{"formula": "Cu4Zn2Si2Se5S3", "sg": "P1", "case": "+2.25% shear strain between [001] and [100]", "xc": "r²SCAN", "remark": "doubtful", "low-frequency dielectric constant": 10}
{"formula": "ordered CdSe0.2Te0.8", "sg": "I-4", "xc": "PBEsol", "remark": "doubtful", "low-frequency dielectric constant": 12}